* Si3N4 on the polar planes of Al0.25Ga0.75N, N dangling bond (backed by two Si) (charge +1; 3.4 Å into the amorphous Si3N4 from the interface at the N face (000-1) of Al0.25Ga0.75N; nearest its centre are N at 0.0 Å, N at 1.5 Å and Si at 1.8 Å) in a stack: PBEsol on HSE06 geometries (remark: atoms' shifts narrowly missed their lab check; one small model of the interface; the defect has rebonded away from its first site) initial-state N 1s binding-energy shift caused by the defect (one atom 2.7 Å from the defect's centre) 0.05 eV, initial-state Si 2p binding-energy shift caused by the defect (one atom 2.8 Å from the defect's centre) 0.38 eV, initial-state N 1s binding-energy shift caused by the defect (one atom 2.8 Å from the defect's centre) 0.86 eV, initial-state N 1s binding-energy shift caused by the defect (one atom 2.9 Å from the defect's centre) 0.53 eV, initial-state N 1s binding-energy shift caused by the defect (one atom 3.1 Å from the defect's centre, the lower in value of 2 sorts there) -0.07 eV, initial-state N 1s binding-energy shift caused by the defect (one atom 3.1 Å from the defect's centre, the higher in value of 2 sorts there) 0.29 eV